We ran scalar-relativistic Hartree-Fock on an isolated system of one neutral yttrium atom and one neutral iodine atom (lowest electronic state found, classical scattering, repulsive part of the potential, vs. center-of-mass energy) (remark: not checked against measurements) and found that its momentum-transfer cross section (at 100 eV) is 6.04 Å², its momentum-transfer cross section (at 300 eV) is 3.61 Å², its momentum-transfer cross section (at 1000 eV) is 1.92 Å² and its momentum-transfer cross section (at 3000 eV) is 1.02 Å².